When Li2Ce2O2TeSe (space group P4mm) is calculated with DFT-r2SCAN, the magnetisation is 0.15 T.